Simulation summary

compound & space group & method & remark & refractive index at a wavelength of 589 nm \\
\hline
Mn$_2$FePtNi$_2$ & P4mm & DFT (PBEsol) & doubtful & 3.063 \\